Simulation summary

HI adsorbed on Si(100)-(2×1), with one H on each dimer atom, coverage 0.85 per nm², intact | r2SCAN+rVV10 | shortest nonbonded I···H distance between adsorbate I and surface H 3.44 angstrom | largest Δr(I–H) upon adsorption 0.004 angstrom